Crystal	Method	Result
ScN(100) (Fm-3m)/AlGaN2(010) (Pmc2_1) [wurtzite (10-10)]	r²SCAN+rVV10	work of separation 1.22 J/m²; shortest distance across 2.13 Å; interface dipole -1.16 eV
Sn(100) on top of Pb-terminated tetragonal perovskite-structured PbTiO3(100)	r²SCAN+rVV10 with HSE06 band edges	electron barrier 1.30 eV